| crystal | case | method | remark | wave number (harmonic) [cm^-1] |
|---|---|---|---|---|
| (101)-oriented alpha-cristobalite SiO2 with 4.9 Q3 Si-OH surface sites per nm² | band of the bend of OH bonded to Hf and Si (one mode per cell) at the reacting site before the step O-HfCl3* + H2 → O-HfHCl2* + HCl (earlier: HfCl4 binds at O-H and loses Cl as HCl), 1.6 nm² cell | HSE06-D3(BJ) | such values missed their lab check in r2SCAN+rVV10 | 1129 |